{"compound": "orthorhombic scandium gallium silicide ScGaSi", "space_group": "Cmcm", "method": "DFT-PBEsol", "modulus of rigidity [GPa]": 54, "Young's modulus E [GPa]": 135}
{"compound": "PbVO3", "space_group": "I4/m", "method": "r2SCAN+U", "magnetization M [μB/atom]": 0.00}
{"compound": "rhombohedral tin germanide SnGe", "space_group": "R-3m", "system": "(10-14) facet", "method": "DFT-r2SCAN", "γ_surf [J m-2]": 0.78}
{"compound": "FeVO4", "space_group": "P-1", "method": "PBEsol, on the structure from r2SCAN+U", "electronic part of the relative permittivity from the PBEsol functional": 15.83}